r2SCAN+rVV10 run on C15H17N3O4S [P21] finished: dNN(H–N) = 1.03 angstrom, dNN(C–H) = 1.08 angstrom, dNN(O–N) = 1.22 angstrom, dNN(C–N) = 1.33 angstrom, shortest C–C bond length = 1.38 angstrom, dNN(O–S) = 1.44 angstrom
r2SCAN+rVV10 run on K2ZrSnTe4 [P2/m] finished: dNN(Zr–Te) = 2.91 angstrom, dNN(Sn–Te) = 3.11 angstrom, dNN(K–Te) = 3.40 angstrom
r2SCAN run on Li6CdF12 [R-3] finished: dNN(Li–F) = 1.97 angstrom, dNN(Cd–F) = 2.16 angstrom
r2SCAN+rVV10 run on YAgSe2 [R-3m] finished: dNN(Ag–Se) = 2.45 angstrom, dNN(Y–Se) = 2.85 angstrom
r2SCAN run on Zr5Mn [Cmmm] finished: dNN(Zr–Mn) = 2.60 angstrom, shortest Zr–Zr bond length = 3.09 angstrom
r2SCAN+rVV10 run on CuC12N4H8Br2 [P-1] finished: dNN(C–H) = 1.08 angstrom, dNN(C–N) = 1.16 angstrom, shortest C–C bond length = 1.38 angstrom, dNN(Cu–N) = 1.99 angstrom, dNN(Cu–Br) = 2.44 angstrom
r2SCAN run on NdMoBO6 [P21/c] finished: dNN(B–O) = 1.33 angstrom, dNN(Mo–O) = 1.75 angstrom, dNN(Nd–O) = 2.40 angstrom
r2SCAN run on CdThMo3O12 [P63/m] finished: dNN(Mo–O) = 1.75 angstrom, dNN(Cd–O) = 2.31 angstrom, dNN(Th–O) = 2.45 angstrom